Simulation summary

r²SCAN gives KZnBe3F9 (P-6c2) a pressure coefficient of the band gap dE_g/dP of 17.4 meV/GPa, a calculated ∂Eg/∂(ln V) of -0.93 eV, a calculated direct-gap volume deformation potential aV of -0.92 eV and a bulk modulus of elasticity of 53.3 GPa.